rhombohedral LiO3Ta (R3c), LiNbO3-type phase, compressed in the [0001] direction under uniaxial stress conditions / DFT-r2SCAN (remark: past the first instability in r2SCAN) / lowest phonon frequency at 14% compressive strain (small-supercell wavevectors, translational modes excluded, negative if imaginary): 1.76 THz / lowest phonon frequency at 16% compressive strain (small-supercell wavevectors, translational modes excluded, negative if imaginary): -0.88 THz / lowest phonon frequency at 18% compressive strain (small-supercell wavevectors, translational modes excluded, negative if imaginary): -2.18 THz / lowest phonon frequency at 20% compressive strain (small-supercell wavevectors, translational modes excluded, negative if imaginary): -2.22 THz / lowest phonon frequency at 29% compressive strain (small-supercell wavevectors, translational modes excluded, negative if imaginary): -3.56 THz